{"formula": "Ge3NiSc3", "sg": "C2/m", "xc": "r2SCAN meta-GGA", "plasma frequency [eV]": 2.56, "RMS Fermi velocity [×10⁵ m/s]": 3.21, "ρ·λ [×10⁻¹⁶ Ω m²]": 25.1, "minimum unscreened plasma frequency [eV]": 2.25, "maximum plasma frequency [eV]": 3.09, "product of resistivity and electron mean free path along the most favourable axis [×10⁻¹⁶ Ω m²]": 18.2}
{"formula": "TaTe3", "sg": "P2_1/m", "xc": "r2SCAN+rVV10", "minimum Te–Te interatomic distance [Å]": 2.78, "nearest-neighbour Ta–Te distance [Å]": 2.82}